Relaxed structures from a DFT study of the reaction Hf-O + CH3OH → Hf-OCH3 + H-O of one molecule with one Hf-O bond in amorphous HfSiO4

They can include metastable forms, forms that only their symmetry keeps from distorting, and reference structures, such as a clean host or a free molecule. Many lattices were held, and may come from another functional. Learned potentials proposed many of the starting structures, and made any amorphous part.

A cell of the film with the gas or its products, at a minimum along the reaction's path (1 C, 4 H, 18 Hf, 73 O and 18 Si atoms), relaxed in r2SCAN+rVV10:
114
Lattice="11.2157 -0.1662 -0.1465 -0.1664 11.2739 -0.4924 -0.1392 -0.4889 11.7162" pbc="T T T"
O 2.506 9.54 -0.414
O 0.089 6.42 -0.193
Si 9.182 3.123 -0.1
O 6.874 8.969 -0.116
C 11.011 0.485 0.005
O 8.529 6.787 -0.036
Si 8.024 10.148 -0.029
Si 2.432 2.263 0.229
O 1.338 3.426 0.225
O 5.697 5.012 0.195
H 9.992 0.603 0.344
Hf 6.024 7.125 0.279
O 7.68 3.574 0.374
O 9.448 9.816 0.627
H 0.448 0.481 1.008
Hf 0.225 4.834 0.956
O 7.574 0.186 1.125
O 4.529 7.986 1.069
O 0.937 8.385 1.065
O 9.984 2.863 1.318
Hf 2.902 9.045 1.518
Si 8.666 6.7 1.572
Hf 5.777 0.564 1.839
O 2.533 1.726 1.773
O 3.79 10.887 1.819
O 5.714 2.461 1.918
O 1.639 5.707 2.018
O 7.112 6.33 1.971
Hf 10.752 9.219 1.952
O 9.733 5.528 2.079
Hf 6.242 4.306 2.234
O 1.343 10.62 2.259
O 9.272 7.932 2.388
Si 2.668 0.527 2.83
O 2.672 7.98 3.166
Si 1.866 6.618 3.32
Hf 9.889 2.486 3.411
O 4.764 4.738 3.382
O 7.644 3.985 3.643
O 10.975 4.185 3.702
Si 10.354 5.65 3.667
O 6.139 0.173 3.752
O 0.302 7.036 3.763
O 8.494 1.228 3.932
O 0.028 1.411 3.904
O 10.507 9.782 3.851
O 2.741 0.864 4.383
O 2.529 5.727 4.489
Si 4.063 5.288 4.725
Si 7.177 0.828 4.786
O 9.449 6.285 4.8
Hf 1.018 0.107 5.111
O 4.95 6.59 5.136
Hf 10.269 8.169 5.136
Si 7.478 3.645 5.247
O 1.308 9.478 5.286
O 6.66 2.258 5.416
O 8.409 8.713 5.351
O 9.094 3.441 5.613
O 5.764 9.081 5.721
O 3.985 4.177 5.9
Si 7.285 9.608 6.05
O 7.508 -0.133 6.053
Si 5.001 7.762 6.223
O 6.891 4.725 6.275
O 0.675 6.907 6.557
O 1.059 0.987 6.825
O 3.526 7.957 6.866
O 0.065 4.305 7.031
Hf 1.603 8.728 7.038
O 10.628 8.785 7.047
Si 9.718 3.753 7.114
Si 3.579 4.213 7.463
O 5.855 7.254 7.55
Si 0.799 5.655 7.574
O 2.449 5.433 7.733
O 7.553 9.429 7.675
O 9.372 2.404 7.909
O 3.008 2.864 8.036
O 9.014 4.966 7.965
Hf 6.881 5.494 8.108
O 1.895 10.458 8.074
O 4.782 4.954 8.295
O 9.885 -0.089 8.59
Hf 1.934 1.269 8.556
Hf 9.556 9.335 8.644
Si 9.978 1.437 9.048
Hf 3.8 6.853 8.966
O 8.052 7.057 8.979
O 2.073 8.126 8.984
O 0.256 5.935 9.068
O 3.999 0.657 9.253
Hf 6.574 8.475 9.302
O 4.6 8.897 9.285
O 0.304 2.022 9.404
Hf 3.026 10.122 9.744
O 7.25 4.434 9.788
Hf 9.577 5.852 9.939
O 10.398 7.815 9.894
O 5.654 6.674 9.995
O 8.042 9.781 10.063
O 5.927 2.247 10.243
O 10.814 10.143 10.336
O 9.033 1.566 10.415
Si 4.646 1.326 10.578
O 2.852 6.287 10.552
Hf 1.146 7.347 10.705
O 2.07 0.543 10.897
Si 6.478 3.6 10.91
H 10.609 9.337 10.859
O 9.761 3.935 10.992
H -0.018 1.033 11.328
O 3.7 2.382 11.401
O 4.827 -0.02 11.522

A cell of the film with the gas or its products, at a minimum along the reaction's path (1 C, 4 H, 18 Hf, 73 O and 18 Si atoms), relaxed in r2SCAN+rVV10:
114
Lattice="11.2157 -0.1662 -0.1465 -0.1664 11.2739 -0.4924 -0.1392 -0.4889 11.7162" pbc="T T T"
O 2.566 9.472 -0.446
H 0.98 11.059 -0.353
O 6.678 9.066 -0.286
O 0.019 6.468 -0.164
Si 7.901 10.179 -0.19
Si 9.184 3.118 -0.066
H 11.162 1.353 -0.03
O 8.541 6.88 -0.033
O 0.073 10.804 -0.004
O 5.718 5.036 0.215
Hf 6.082 7.145 0.24
Si 2.382 2.201 0.303
O 1.265 3.346 0.343
O 7.656 3.532 0.323
O 9.145 9.658 0.597
C 10.94 0.64 0.749
O 7.546 0.28 0.935
H 9.869 0.561 0.887
Hf 0.199 4.859 0.971
O 4.559 7.898 1.073
O 1.007 8.362 1.059
O 9.927 2.976 1.4
Hf 2.959 9.003 1.512
Si 8.749 6.803 1.585
Hf 10.804 9.42 1.618
Hf 5.799 0.64 1.749
H 0.203 1.125 1.824
O 3.892 10.843 1.774
O 2.698 1.764 1.855
O 5.745 2.54 1.87
O 1.607 5.716 2.025
O 7.186 6.411 1.969
O 9.773 5.578 2.086
Hf 6.327 4.357 2.239
O 1.475 10.627 2.271
O 9.471 7.989 2.401
Si 2.822 0.506 2.85
O 2.707 7.961 3.174
Si 1.863 6.617 3.335
O 4.835 4.74 3.371
Hf 9.872 2.557 3.497
O 10.502 10.008 3.529
O 6.172 0.257 3.663
O 7.746 4.011 3.662
Si 10.335 5.722 3.708
O 0.338 7.024 3.85
O 0.115 1.579 3.933
O 10.898 4.25 3.86
O 8.531 1.233 4.03
O 2.852 0.809 4.412
O 2.549 5.676 4.45
Si 4.088 5.283 4.689
O 9.343 6.454 4.704
Si 7.129 0.904 4.773
Hf 10.095 8.398 4.76
Hf 1.031 0.113 4.974
O 8.256 8.979 5.035
O 4.94 6.609 5.08
O 1.075 9.446 5.23
Si 7.498 3.689 5.265
O 6.596 2.35 5.352
O 9.068 3.376 5.735
O 5.628 9.108 5.683
O 4.033 4.187 5.876
Si 7.142 9.681 5.937
O 7.28 -0.016 6.106
Si 4.906 7.764 6.18
O 6.916 4.797 6.26
O 0.971 0.963 6.721
O 0.716 6.755 6.67
O 3.415 7.917 6.798
O 10.424 8.663 6.802
Hf 1.427 8.623 6.966
Si 9.721 3.589 7.242
O 0.072 4.145 7.17
Si 3.625 4.146 7.433
O 5.769 7.233 7.502
O 7.5 9.365 7.52
Si 0.81 5.513 7.666
O 2.465 5.304 7.806
O 3.072 2.753 7.904
O 9.448 2.189 8.004
O 1.779 10.401 8.035
O 9.004 4.817 8.062
Hf 6.862 5.497 8.108
O 4.809 4.889 8.289
Hf 1.905 1.212 8.386
Hf 9.443 9.075 8.487
O 10.115 -0.315 8.899
Hf 3.753 6.813 8.916
O 8.072 7.085 8.888
O 2.023 8.098 8.94
O 0.251 5.834 9.149
O 3.864 0.62 9.25
Si 10.096 1.267 9.184
Hf 6.482 8.477 9.207
O 4.533 8.892 9.175
O 0.415 1.924 9.466
Hf 2.967 10.074 9.677
O 7.23 4.466 9.814
O 10.439 7.859 9.773
Hf 9.566 5.827 9.948
O 5.644 6.664 9.934
O 7.986 9.757 9.909
O 5.817 2.297 10.193
Si 4.561 1.335 10.532
O 9.162 1.471 10.541
O 2.833 6.27 10.522
Hf 1.139 7.34 10.694
Si 6.441 3.601 10.9
O 9.74 3.927 10.986
O 1.991 0.334 11.16
O 3.551 2.357 11.299
O 4.815 0.011 11.467

A cell of the film after the reaction (1 C, 4 H, 18 Hf, 73 O and 18 Si atoms), relaxed in r2SCAN+rVV10:
114
Lattice="11.2157 -0.1662 -0.1465 -0.1664 11.2739 -0.4924 -0.1392 -0.4889 11.7162" pbc="T T T"
O 2.503 9.558 -0.412
O 0.07 6.4 -0.208
C 11.1 0.362 -0.083
Si 9.218 3.058 -0.081
O 6.871 8.987 -0.142
Si 8.031 10.156 -0.062
O 8.518 6.771 -0.002
Si 2.456 2.288 0.211
O 1.378 3.468 0.183
O 5.754 5.015 0.213
Hf 6.049 7.141 0.285
H 10.126 0.453 0.391
O 7.718 3.535 0.383
O 9.454 9.693 0.514
H 0.59 0.09 0.781
Hf 0.237 4.831 0.957
O 4.547 8.001 1.069
O 0.941 8.381 1.069
O 7.631 0.178 1.158
O 10.027 2.856 1.339
Hf 2.918 9.058 1.515
Si 8.672 6.706 1.611
Hf 5.809 0.568 1.825
O 2.514 1.735 1.751
O 3.804 10.91 1.789
O 5.746 2.464 1.924
Hf 10.763 9.252 1.923
O 1.641 5.712 2.018
O 7.117 6.344 2.01
O 9.743 5.533 2.104
Hf 6.25 4.313 2.256
O 1.372 10.617 2.274
O 9.294 7.951 2.389
Si 2.681 0.543 2.811
O 2.69 7.984 3.157
Si 1.872 6.629 3.316
Hf 9.899 2.499 3.433
O 4.765 4.706 3.41
O 6.142 0.171 3.736
O 7.657 3.997 3.659
O 10.974 4.198 3.746
Si 10.368 5.67 3.692
O 0.317 7.049 3.767
O 10.518 9.799 3.827
O 8.494 1.242 3.939
O 0.036 1.419 3.914
O 2.759 0.884 4.363
O 2.529 5.732 4.482
Si 4.053 5.277 4.738
Si 7.168 0.833 4.777
O 9.473 6.322 4.824
Hf 1.041 0.109 5.094
O 4.95 6.572 5.142
Hf 10.316 8.205 5.167
Si 7.467 3.644 5.258
O 1.285 9.465 5.281
O 6.641 2.261 5.402
O 8.46 8.761 5.391
O 9.083 3.439 5.642
O 5.781 9.049 5.689
O 3.937 4.19 5.932
O 7.472 -0.129 6.042
Si 7.282 9.619 6.05
Si 5.01 7.75 6.22
O 6.865 4.714 6.286
O 0.68 6.946 6.535
O 1.101 0.971 6.814
O 3.54 7.946 6.879
Hf 1.632 8.756 7.047
Si 9.692 3.838 7.124
O 0.045 4.367 7.067
O 10.688 8.832 7.105
Si 3.535 4.241 7.493
Si 0.767 5.728 7.59
O 5.862 7.25 7.551
O 7.504 9.452 7.675
O 2.408 5.464 7.784
O 8.984 5.08 7.916
O 1.993 10.469 8.048
O 9.322 2.604 8.06
O 2.973 2.898 8.08
Hf 6.853 5.495 8.12
O 9.642 0.081 8.27
O 4.751 4.97 8.313
Hf 1.95 1.264 8.56
Hf 9.586 9.614 8.603
Si 9.936 1.465 9.015
Hf 3.795 6.871 8.989
O 2.055 8.135 9
O 0.17 6.09 9.056
O 7.997 7.011 9.053
O 4.043 0.683 9.245
Hf 6.597 8.475 9.284
O 4.602 8.887 9.296
O 0.28 1.941 9.371
O 7.323 4.456 9.819
Hf 3.061 10.143 9.754
Hf 9.499 5.762 9.967
O 5.622 6.664 10.016
O 8.026 9.817 10.034
O 10.745 10.365 9.982
O 10.271 7.826 10.066
O 5.958 2.282 10.227
O 9.084 1.48 10.453
Si 4.682 1.351 10.569
O 2.826 6.292 10.578
Hf 1.153 7.348 10.72
O 2.122 0.576 10.866
Si 6.535 3.606 10.929
H 9.944 8.294 10.872
O 9.77 3.881 10.986
O 3.745 2.395 11.42
O 4.875 -0.003 11.507
H 0.072 1.045 11.545

A cell of the film after the gas was taken out (18 Hf, 72 O and 18 Si atoms), relaxed in r2SCAN+rVV10:
108
Lattice="11.2157 -0.1662 -0.1465 -0.1664 11.2739 -0.4924 -0.1392 -0.4889 11.7162" pbc="T T T"
O 2.561 9.442 -0.434
O 0.031 6.43 -0.165
O 7.012 9.016 -0.172
Si 8.087 10.302 -0.182
O 8.534 6.775 -0.053
Si 9.231 3.045 -0.024
Si 2.269 2.147 0.247
O 1.155 3.293 0.301
O 7.688 3.462 0.326
O 5.775 5.045 0.264
Hf 6.131 7.181 0.281
O 9.593 10.182 0.358
O 7.55 0.269 1.025
Hf 0.197 4.831 0.982
O 4.625 8.031 1.064
O 0.957 8.396 1.051
O 9.948 2.938 1.45
Hf 2.954 9.04 1.496
Si 8.739 6.77 1.556
Hf 10.792 9.435 1.694
Hf 5.785 0.635 1.795
O 2.614 1.79 1.816
O 3.838 10.884 1.785
O 5.743 2.539 1.915
O 1.607 5.688 2.042
O 7.2 6.396 2.004
O 9.786 5.604 2.106
O 9.356 8.096 2.196
O 1.391 10.67 2.165
Hf 6.334 4.352 2.283
Si 2.735 0.541 2.801
O 2.687 7.97 3.137
Si 1.859 6.623 3.327
O 4.837 4.765 3.397
Hf 9.873 2.518 3.499
O 10.496 9.941 3.614
O 6.139 0.241 3.714
O 7.754 4.007 3.712
Si 10.334 5.711 3.724
O 0.322 7.035 3.832
O 0.087 1.497 3.884
O 10.874 4.234 3.892
O 8.506 1.228 4.038
O 2.796 0.8 4.372
O 2.559 5.724 4.467
Si 4.095 5.314 4.716
O 9.342 6.474 4.694
Si 7.116 0.895 4.802
Hf 10.161 8.366 4.895
Hf 1.018 0.11 5.007
O 4.967 6.623 5.119
O 8.318 8.965 5.111
Si 7.505 3.67 5.313
O 1.114 9.44 5.257
O 6.586 2.341 5.386
O 5.674 9.109 5.714
O 9.062 3.332 5.806
O 4.028 4.223 5.903
Si 7.186 9.68 5.98
O 7.314 -0.021 6.132
Si 4.956 7.771 6.227
O 6.925 4.787 6.302
O 0.731 6.761 6.642
O 0.993 0.989 6.725
O 3.467 7.92 6.85
O 10.487 8.659 6.886
Hf 1.501 8.622 6.99
O 0.069 4.155 7.198
Si 9.729 3.565 7.301
Si 3.632 4.182 7.464
O 5.815 7.26 7.554
O 7.534 9.369 7.564
Si 0.809 5.532 7.665
O 2.46 5.322 7.839
O 3.121 2.768 7.922
O 1.841 10.404 8
O 9.467 2.193 8.122
O 9.009 4.812 8.094
Hf 6.878 5.507 8.143
O 4.81 4.94 8.319
Hf 1.962 1.22 8.39
Hf 9.476 9.103 8.542
O 10.228 -0.318 8.919
O 8.097 7.09 8.932
Hf 3.776 6.839 8.983
O 2.029 8.106 8.966
O 0.236 5.891 9.135
O 3.89 0.609 9.279
Si 10.196 1.256 9.255
Hf 6.521 8.505 9.268
O 4.563 8.909 9.277
O 0.493 1.98 9.44
Hf 2.923 10.098 9.72
O 7.227 4.445 9.825
O 10.438 7.901 9.854
O 7.983 9.861 9.899
Hf 9.569 5.789 9.966
O 5.673 6.699 10
O 5.783 2.311 10.253
Si 4.528 1.348 10.578
O 2.835 6.274 10.561
O 9.336 1.348 10.667
Hf 1.123 7.343 10.713
Si 6.469 3.591 10.941
O 9.737 3.875 11.002
O 1.896 0.294 11.11
O 3.452 2.343 11.282
O 4.782 0.037 11.532

A cell of the film with the gas or its products, at a minimum along the reaction's path (1 C, 4 H, 18 Hf, 73 O and 18 Si atoms), relaxed in r2SCAN+rVV10:
114
Lattice="11.572 0.3556 0.354 0.3579 11.0321 -0.2844 0.3497 -0.2862 11.2527" pbc="T T T"
Si 4.7 8.578 -0.067
Hf 0.651 9.665 -0.121
O 1.231 0.437 0.08
O 8.252 11.149 0.153
Hf 3.444 0.657 0.293
O 5.349 1.146 0.287
Si 7.237 7.087 0.334
O 10.284 9.364 0.427
O 4.009 9.857 0.64
Si 6.905 1.406 0.667
O 5.985 8.046 0.736
O 11.494 3.838 0.816
O 2.815 4.206 0.995
Si 9.445 10.636 1.097
O 10.418 0.601 1.519
Si 11.163 5.314 1.502
Hf 0.305 1.624 1.727
O 1.327 9.245 1.715
O 2.446 1.695 1.788
O 0.919 5.674 1.772
O 7.904 6.767 1.788
O 6.999 1.798 2.243
Si 2.357 5.087 2.241
O 7.412 4.313 2.347
O 9.914 5.281 2.484
O 8.76 10.257 2.498
Si 8.338 5.552 2.747
O 4.953 3.373 2.77
O 3.428 6.175 2.838
Si 6.54 3.144 3.038
Si 0.896 9.863 3.133
H 11.302 7.527 3.229
O 0.687 0.458 3.441
Hf 3.438 2.317 3.354
O 11.353 3.273 3.424
O 2.193 4.089 3.521
O 4.32 0.557 3.637
O 10.937 9.82 3.713
Si 9.389 10.164 3.989
H 9.955 6.964 4.248
C 10.996 7.228 4.227
H 1.168 6.188 4.309
O 8.25 5.771 4.355
Si 3.59 6.342 4.456
O 1.667 9.544 4.537
O 6.755 3.129 4.624
O 11.802 6.093 4.631
O 8.754 8.867 4.726
Hf 0.428 3.533 4.824
H 11.193 8.035 4.927
O 2.173 2.17 5.006
O 2.115 6.814 5.004
O 4.358 7.679 5.038
O 8.936 0.478 5.116
Si 4.557 0.288 5.207
O 4.322 5.23 5.415
O 6.261 10.52 5.354
O 3.614 10.614 5.563
O 4.688 1.873 5.797
Hf 1.228 0.443 5.867
O 11.3 2.247 6.135
Hf 2.695 8.599 6.122
Hf 8.713 5.344 6.199
Si 8.407 8.371 6.229
O 6.951 7.671 6.293
O 8.626 3.338 6.442
O 1.666 4.415 6.409
O 10.685 4.947 6.417
Hf 6.5 3.018 6.582
Hf 0.515 6.141 6.637
O 0.608 8.209 6.619
Hf 3.198 3.103 6.676
Hf 5.307 6.704 6.69
Hf 9.473 1.475 6.773
O 9.436 7.221 6.755
Si 7.035 10.768 6.77
O 11.257 11.021 6.915
O 7.277 1.22 7.01
O 6.785 5.187 7.071
O 8.263 9.758 7.075
O 1.884 10.142 7.276
O 2.257 1.56 7.444
O 4.396 8.623 7.436
O 2.443 6.871 7.509
O 4.811 3.582 7.688
Si 11.72 9.847 8.013
O 5.962 10.723 7.965
O 4.753 6.198 8.562
Si 4.943 9.645 8.579
O 7.238 3.227 8.724
O 10.551 8.918 8.746
O 9.272 1.553 8.763
O 11.489 6.078 8.865
Hf 1.635 0.648 9.19
O 0.403 2.154 9.154
Hf 6.036 4.757 9.237
O 3.795 10.54 9.325
Hf 2.796 6.481 9.419
O 12.132 10.563 9.541
Si 8.535 2.707 9.588
O 5.657 8.776 9.73
O 9.549 3.97 9.806
O 2.231 4.537 9.814
Hf 11.453 4.284 10.009
O 1.242 7.664 10.102
Hf 10.596 7.58 10.155
O 2.998 2.002 10.315
O 4.778 3.908 10.391
O 8.717 7.452 10.627
Si 3.268 3.55 10.677
O 7.02 5.569 10.71
O 3.889 7.192 10.899
O 7.924 2.286 11.026
O 11.132 5.878 11.418

A cell of the film with the gas or its products, at a minimum along the reaction's path (1 C, 4 H, 18 Hf, 73 O and 18 Si atoms), relaxed in r2SCAN+rVV10:
114
Lattice="11.572 0.3556 0.354 0.3579 11.0321 -0.2844 0.3497 -0.2862 11.2527" pbc="T T T"
Si 4.729 8.605 -0.078
Hf 0.676 9.631 -0.131
O 1.256 0.412 0.088
O 8.256 11.156 0.232
Hf 3.474 0.661 0.307
Si 7.283 7.118 0.28
O 5.375 1.182 0.36
O 10.299 9.34 0.378
Si 6.94 1.44 0.712
O 11.521 3.784 0.738
O 6.012 8.041 0.702
O 4.042 9.866 0.668
O 2.838 4.209 1
Si 9.475 10.59 1.11
Si 11.137 5.249 1.407
O 10.445 0.557 1.528
Hf 0.323 1.593 1.699
O 0.86 5.605 1.735
O 8.02 6.87 1.712
O 1.246 9.206 1.745
O 2.458 1.701 1.782
Si 2.302 5.074 2.228
O 7.069 1.899 2.27
O 7.316 4.465 2.313
O 9.867 5.162 2.353
O 8.85 10.165 2.527
Si 8.352 5.628 2.671
O 4.979 3.415 2.83
O 3.349 6.16 2.841
Si 6.575 3.242 3.054
H 0.455 7.248 3.175
Si 0.893 9.847 3.178
Hf 3.472 2.327 3.33
O 0.717 0.433 3.433
O 11.347 3.246 3.39
H 10.24 7.563 3.444
O 2.135 4.071 3.509
O 4.38 0.588 3.597
O 10.957 9.811 3.935
H 11.133 6.145 3.992
C 11.122 7.222 3.985
Si 9.368 10.116 4.062
O 8.323 5.907 4.265
Si 3.412 6.231 4.476
O 6.886 3.256 4.631
O 1.695 9.502 4.568
Hf 0.49 3.392 4.799
O 8.706 8.83 4.8
O 2.259 2.127 4.992
O 1.933 6.657 4.988
O 4.22 7.553 5.048
O 8.892 0.459 5.142
Si 4.619 0.318 5.169
O 6.325 10.564 5.311
O 4.169 5.091 5.404
O 11.052 7.621 5.353
H 11.195 8.586 5.375
O 3.683 10.614 5.508
O 4.779 1.903 5.761
Hf 1.334 0.424 5.897
O 10.827 5.144 5.939
Hf 8.756 5.32 6.056
O 11.36 2.192 6.166
O 6.675 7.776 6.215
Hf 2.729 8.579 6.156
Si 8.195 8.314 6.265
O 1.614 4.295 6.444
O 8.76 3.337 6.489
Hf 0.626 6.143 6.522
Hf 6.564 3.034 6.583
Hf 3.274 3.146 6.639
Hf 5.21 6.594 6.687
Hf 9.508 1.425 6.794
Si 7.03 10.787 6.765
O 6.793 5.181 6.94
O 9.03 7.095 6.939
O 0.81 8.198 6.906
O 11.275 10.946 6.895
O 7.318 1.224 7.04
O 8.175 9.71 7.119
O 1.963 10.231 7.277
O 2.381 1.581 7.44
O 2.656 6.706 7.411
O 4.337 8.626 7.493
O 4.874 3.615 7.684
O 5.899 10.773 7.907
Si 11.73 9.869 8.076
O 4.862 6.222 8.634
Si 4.947 9.668 8.577
O 7.303 3.241 8.702
O 10.504 8.969 8.723
O 9.304 1.504 8.781
O 11.475 6.064 8.765
O 0.443 2.155 9.049
Hf 1.696 0.673 9.175
Hf 6.098 4.749 9.26
Hf 2.855 6.494 9.386
O 3.82 10.556 9.359
Si 8.582 2.688 9.579
O 12.17 10.58 9.551
O 5.695 8.835 9.732
O 9.606 3.94 9.777
O 2.288 4.559 9.807
Hf 11.508 4.29 9.914
O 1.269 7.662 10.018
Hf 10.595 7.565 10.06
O 3.022 2.014 10.326
O 4.827 3.899 10.401
O 8.716 7.48 10.523
Si 3.308 3.562 10.679
O 7.09 5.543 10.73
O 3.896 7.244 10.882
O 7.95 2.28 11.014
O 11.147 5.851 11.338

A cell of the film after the reaction (1 C, 4 H, 18 Hf, 73 O and 18 Si atoms), relaxed in r2SCAN+rVV10:
114
Lattice="11.572 0.3556 0.354 0.3579 11.0321 -0.2844 0.3497 -0.2862 11.2527" pbc="T T T"
Si 4.693 8.561 -0.083
Hf 0.674 9.672 -0.114
O 1.226 0.448 0.093
O 8.279 11.166 0.142
O 10.807 6.156 0.183
Hf 3.43 0.646 0.318
O 5.342 1.091 0.291
Si 7.241 7.1 0.342
O 10.307 9.374 0.437
Si 6.897 1.398 0.632
O 3.961 9.823 0.62
O 5.978 8.051 0.737
O 11.504 3.809 0.82
O 2.798 4.239 0.976
Si 9.454 10.642 1.103
Si 11.131 5.271 1.508
O 10.421 0.607 1.552
O 1.329 9.227 1.726
Hf 0.302 1.63 1.762
O 2.428 1.699 1.821
O 7.925 6.811 1.796
O 0.853 5.621 1.857
O 7.009 1.845 2.19
Si 2.319 5.064 2.247
O 7.319 4.399 2.328
O 9.858 5.197 2.447
O 8.745 10.239 2.485
O 4.909 3.368 2.709
Si 8.316 5.576 2.755
O 3.364 6.203 2.816
Si 6.5 3.175 2.976
Si 0.872 9.821 3.147
Hf 3.43 2.315 3.385
O 0.674 0.413 3.493
O 11.382 3.269 3.472
H 11.824 7.384 3.532
O 4.31 0.539 3.597
O 2.19 4.107 3.554
O 10.915 9.735 3.693
H 10.114 7.23 3.786
Si 9.369 10.114 3.978
H 1.42 7.04 4.2
C 11.067 7.209 4.305
O 8.293 5.797 4.358
Si 3.554 6.271 4.429
O 1.641 9.448 4.543
O 6.71 3.132 4.558
O 8.703 8.835 4.717
Hf 0.407 3.535 4.903
O 1.984 6.73 4.939
O 2.143 2.17 5.017
O 11.232 5.976 5.002
O 4.254 7.619 5.045
H 11.059 8.018 5.032
O 8.942 0.433 5.099
Si 4.548 0.282 5.171
O 6.259 10.544 5.331
O 4.272 5.171 5.379
O 3.602 10.6 5.519
O 4.663 1.884 5.729
Hf 1.225 0.423 5.85
O 11.295 2.202 6.131
Hf 8.893 5.302 6.166
Si 8.341 8.375 6.232
Hf 2.679 8.599 6.183
O 8.653 3.291 6.301
O 6.834 7.806 6.328
O 1.708 4.405 6.404
Hf 6.548 3.064 6.511
Hf 3.225 3.087 6.678
Hf 0.493 6.067 6.663
Hf 5.311 6.665 6.668
O 0.627 8.171 6.702
Hf 9.468 1.436 6.753
O 9.342 7.215 6.783
Si 7.028 10.787 6.751
O 10.739 4.743 6.868
O 6.863 5.224 6.948
O 11.251 10.98 6.905
O 7.26 1.246 7
O 8.277 9.797 7.045
O 1.892 10.155 7.276
O 2.287 1.545 7.442
O 2.508 6.802 7.413
O 4.351 8.623 7.468
O 4.866 3.599 7.649
O 5.951 10.72 7.941
Si 11.698 9.836 8.036
O 4.795 6.187 8.546
O 7.33 3.316 8.648
Si 4.941 9.652 8.583
O 9.295 1.574 8.741
O 10.519 8.931 8.773
O 11.572 6.139 8.946
O 0.428 2.167 9.138
Hf 1.644 0.656 9.191
Hf 6.061 4.751 9.238
O 3.8 10.551 9.337
Hf 2.801 6.486 9.371
O 12.136 10.569 9.542
Si 8.556 2.724 9.565
O 5.662 8.784 9.729
O 2.286 4.538 9.782
O 9.567 3.962 9.886
Hf 11.465 4.294 9.991
O 1.292 7.699 10.082
Hf 10.604 7.594 10.182
O 3.009 1.999 10.332
O 4.825 3.859 10.389
O 8.722 7.46 10.632
Si 3.3 3.55 10.669
O 7.023 5.58 10.717
O 7.849 2.275 10.947
O 3.912 7.15 10.86

A cell of the film with the gas or its products, at a minimum along the reaction's path (1 C, 4 H, 18 Hf, 73 O and 18 Si atoms), relaxed in r2SCAN+rVV10:
114
Lattice="11.5174 -0.1137 0.3405 -0.1137 11.4599 0.1998 0.3405 0.1998 11.2879" pbc="T T T"
O 0.686 8.488 0.891
O 4.625 0.039 1.102
O 8.984 2.124 1.072
O 9.607 9.03 1.247
O 8.23 11.236 1.184
Si 8.835 3.758 1.326
Hf 1.208 1.505 1.363
H 5.092 3.342 1.4
O 1.247 3.532 1.391
Si 10.716 7.834 1.43
O 11.198 0.154 1.611
O 10.29 4.382 1.599
H 4.067 4.779 1.598
C 4.9 4.217 2.022
O 6.089 5.068 1.992
O 7.576 7.125 2.075
H 6.836 4.406 2.249
Hf 7.704 9.294 2.211
O 3.316 9.354 2.155
O 2.515 6.444 2.26
Hf 1.78 8.295 2.503
Si 4.451 10.416 2.508
Si 11.464 3.807 2.588
Hf 9.697 0.687 2.689
O 7.923 3.656 2.664
O 5.864 9.691 2.679
O 10.668 7.182 2.925
O 2.126 0.995 2.961
O 10.98 2.327 3.116
H 4.719 3.921 3.055
Si 3.273 6.141 3.642
O 4.816 6.649 3.705
O 0.86 9.543 3.733
O 8.178 10.847 3.694
O 11.477 4.881 3.793
Hf 6.776 6.469 3.787
O 4.129 11.165 3.924
Si 10.412 6.087 4.138
O 7.865 8.329 4.149
Si 3.015 0.647 4.24
O 8.844 5.609 4.192
O 2.894 4.751 4.327
O 8.88 1.681 4.423
O 2.583 7.413 4.522
O 10.971 0.031 4.623
Hf 8.026 3.612 4.724
O 6.385 4.752 4.742
O 3.639 1.942 4.938
Si 0.45 10.465 4.947
Hf 7.389 0.284 5.097
O 6.599 2.144 5.262
O 10.878 6.724 5.532
O 1.831 11.305 5.506
O 9.896 3.651 5.746
Si 7.651 8.406 5.754
Hf 10.51 1.604 5.922
O 0.88 2.322 5.873
Hf 2.486 3.635 5.921
O 6.766 7.064 5.92
O 3.968 9.168 5.904
Si 3.127 7.782 6.015
O 6.62 9.659 6.078
O 5.396 0.08 6.183
O 8.727 0.204 6.488
O 4.509 3.981 6.486
O 11.368 9.448 6.512
Hf 5.045 2.05 6.664
Hf 5.826 5.426 6.721
O 8.904 8.598 6.699
Si 5.104 9.97 6.729
O 7.794 4.334 6.815
O 4.032 6.669 6.796
O 1.75 7.796 6.885
O 1.792 4.972 7.099
Si 9.362 4.19 7.218
Hf 11.253 7.459 7.326
O 11.116 0.304 7.41
O 3.142 2.037 7.399
Hf 1.589 0.841 7.521
Hf 9.679 10.234 7.738
O 9.902 5.531 7.938
O 9.899 2.783 7.97
O 6.295 2.316 8.183
O 4.869 9.729 8.287
O 2.37 10.685 8.45
Hf 2.395 6.338 8.463
O 6.007 5.484 8.639
O 0.412 6.553 8.816
O 10.465 8.609 8.832
O 0.713 2.017 8.863
O 3.003 8.116 9.211
Si 3.433 9.65 9.16
Si 10.736 2.433 9.396
O 8.699 10.381 9.424
O 3.509 5.152 9.563
Si 6.062 2.224 9.771
O 4.952 1.072 9.916
Si 5.074 5.12 9.917
Hf 10.225 5.751 10.023
O 8.524 6.994 9.964
O 9.891 1.248 10.118
O 10.655 3.827 10.197
O 5.545 3.626 10.4
Hf 9.229 8.858 10.516
O 7.368 1.782 10.636
O 3.774 10.221 10.637
Si 4.099 0.256 11.006
O 5.457 6.235 11.025
Si 8.731 1.207 11.233
O 2.709 1.021 11.253
O 8.531 4.928 11.485
O 10.598 7.116 11.473
O 7.483 8.79 11.518
Hf 7.267 6.677 11.562
